Computed values

[PBE+D3(BJ)] WMo3S4Te4 [Pm], +1.5% biaxial strain in the (001) plane, other dimensions held: density of states within about 0.4 eV of the Fermi energy = 0.364 states/eV per atom, strain energy = 6.073 meV atom⁻¹, half-trace of the in-plane stress tensor (compression negative) = 3.165 GPa